Calculated properties

Formula	Case	Method	Remark	κ_⊥ (static, perpendicular to c, fixed strain)	κ_33 (static, fixed strain)
wurtzite GaN with Zn on 8.33% of the cation sites and Zr on 8.33% of the cation sites	(0001) film at +2% biaxial strain, one quasi-random Ga40Zn4Zr4N48 cell	GGA-PBEsol	not checked against measurements	11.71	14.77
(Ca, Sn)-codoped w-AlN with Ca on 25% and Sn on 25% of cation sites	zero stress, one Al24Ca12Sn12N48 special quasirandom structure (SQS)	r²SCAN	-	10.36	12.13
La-doped wurtzite Zn0.67Mg0.33O with La on 4.17% of cation sites and charge-compensating vacancies on 2.08% of cation sites	zero stress, one Zn29Mg16La2O48 special quasirandom structure (SQS)	HSE	not checked against measurements	7.51	9.50
wurtzite ZnO with Mn on 25% of the cation sites	stress-free, one quasi-random Zn36Mn12O48 cell	HSE	not checked against measurements; an electronic state is unsure	8.33	9.30